With RPBE//r2SCAN+rVV10, we obtain for the reaction AsCl3(g) → AsCl2* + Cl* (dissociative adsorption) at two neighbouring rebonded atoms at a step's foot (bare Si and bare Si) on otherwise H-passivated Si(001)-2×1 surface with rebonded SB steps (lateral cell area of 4.73 nm²) (remark: not checked against measurements) an adsorption energy before reaction (negative if bound) of -0.49 eV and a reaction energy (from the separated reactants to the product) of -2.46 eV.